When the (111) surface of NiSi2 (Fm-3m) (12.4 Å film) is calculated with LDA, the mean distance to the nearest neighbour is 2.302 Å, the distance between the film's outermost nuclei is 10.63 Å and the shortest distance between two atoms is 2.283 Å.